Simulation summary

Within PET-OMat-S+D3(BJ) (machine-learned potential), the (11-20) face of ordered In0.5Ga0.5Sb [P3m1] (9.1 Å thick film) is found to have a surface energy of 0.5 J m⁻².
A bismuth-on-niobium substitution (BiNb) in HfNbO4 [P-4m2] (1 of 4 replaced) was studied in MACE-MPA-0 (machine-learned potential), where its ΔE_sub equals 1.0 eV.
A fluorine-on-oxygen substitution (FO) (next to 2 Ru and 1 W) in RuWO5 [Amm2] (F doping level: 20%) was studied in GGA-PBEsol, where its mean density of states in a window of roughly ±0.4 eV centred on EF equals 0.327 states/eV per atom.
Within HSE06@PBE, the (110) face of chalcopyrite BeSnP2 (7.6 Å thick film) is found to have a valence band maximum below the vacuum level of 5.6 eV.
Within r²SCAN, a two-dimensional crystal of ordered W0.5Mo0.5SeTe is found to have an electron band mass of 0.45 mₑ.
A cadmium-on-tin substitution (CdSn) in Ni4AuCuSn2 [R-3m] (1 of 8 replaced) was studied in BLYP (remark: doubtful: it includes the strain energy of another functional's geometry), where its ΔE_sub equals 0.2 eV.
An iron-on-molybdenum substitution (FeMo) in 3R-molybdenum ditelluride [R3m] (Fe doping level: 8.33%) was studied in LDA, where its net spin magnetization integrated over the cell equals 1.948 μ_B and its largest on-site spin moment equals 1.368 μ_B.
Within LDA, VGe2Sb [R3m] is found to have an elastic stiffness constant C13 of 50.36 GPa, an elastic stiffness constant C33 of 134.7 GPa, an elastic stiffness constant C44 of 28.34 GPa, a Poisson's ratio (Hill) of 0.320, a longitudinal wave speed cL in a polycrystal of 4.023 km s⁻¹ and a polycrystalline transverse sound velocity of 2.072 km s⁻¹.